compound & case & theory & remark & initial-state O 1s binding-energy shift (relative to its element's mean in the defect-free film) [eV] & initial-state O 1s binding-energy shift (relative to the same atom without the defect) [eV] \\
\hline
InGaZnO$_{4}$ (amorphous, low density, 5.53 g/cm³) & O atom (bonded to 3 In and 1 Zn; 3.32 Å from the defect) at interstitial H (charge -1; as H on metal; nearest metals In at 1.7 Å, Zn at 2.7 Å, In at 2.7 Å, Zn at 3.9 Å and Ga at 3.9 Å) & DFT-r2SCAN & not checked against measurements; a learned potential made the glass; usually not the lowest form at this charge; includes a lasting rearrangement of the glass; without the cell's charged background, about 0.2 eV higher per unit of positive charge; with the core hole its sign may differ & 0.21 & -0.21 \\